Simulation summary

1. the reaction OSiO* → SiO* + O* on Ru(10-15): harmonic transition-state theory on rev-vdW-DF2 (remark: this method missed its lab check on barriers) log10 of the forward rate constant in s⁻¹ (200 °C) 1.4, log10 of the forward rate constant in s⁻¹ (300 °C) 3.4, log10 of the forward rate constant in s⁻¹ (400 °C) 4.9, log10 of the backward rate constant in s⁻¹ (300 °C, per site at unit coverages) 0.6
2. reaction AlH(Cp)* → Al(Cp)* + H* on Al-terminated RuAl(100): harmonic transition-state theory on rev-vdW-DF2 (remark: this method missed its lab check on barriers) log10 of the forward rate constant in s⁻¹ (200 °C) 7.6, log10 of the forward rate constant in s⁻¹ (300 °C) 8.6, log10 of the forward rate constant in s⁻¹ (400 °C) 9.4, log10 of the backward rate constant in s⁻¹ (300 °C, per site at unit coverages) 12.6